DFT results

Calculations on CaMgGa4 [P6/mmm] (on the lattice of SrMgGa4) with LDA yield a density of states N(E) averaged over approximately EF ± 0.2 eV of 0.411 states/eV per atom. With WC, we obtain for YGe2 [I41/amd] a density of states N(E) averaged over approximately EF ± 0.2 eV of 0.345 states/eV per atom. With SOGGA, we obtain for Nb5WCo4 [P4/mmm] (+1.5% strain along the [001] axis, no transverse cell relaxation) a density of states N(E) averaged over approximately EF ± 0.2 eV of 1.171 states/eV per atom, a ΔE vs. the undeformed cell of 3.202 meV atom⁻¹ and a uniaxial stress (tension positive) of 5.139 GPa. Calculations on Ta5Au [C2/m] with PBEsol yield a density of states N(E) averaged over approximately EF ± 0.2 eV of 0.796 states/eV per atom. With WC, we obtain for MgTaRh2 [P4/mmm] a density of states N(E) averaged over approximately EF ± 0.2 eV of 0.804 states/eV per atom and an avg. Fermi velocity vF of 3.484 10⁵ m/s. Calculations on Fe4PtPd [F-43m] with BEEF-vdW yield a density of states N(E) averaged over approximately EF ± 0.2 eV of 0.698 states/eV per atom, a spin polarization ratio near the Fermi energy of -4.43 % and a maximum site-projected spin moment of 2.352 Bohr magnetons. With PBEsol, we obtain for LaMoN2 [R-3m] a density of states N(E) averaged over approximately EF ± 0.2 eV of 0.505 states/eV per atom and an avg. Fermi velocity vF of 3.989 10⁵ m/s. With r2SCAN, we obtain for RuCo5Cu2 [P-6m2] a density of states N(E) averaged over approximately EF ± 0.2 eV of 0.847 states/eV per atom, a spin polarization ratio near the Fermi energy of -51.94 % and a maximum site-projected spin moment of 1.857 Bohr magnetons.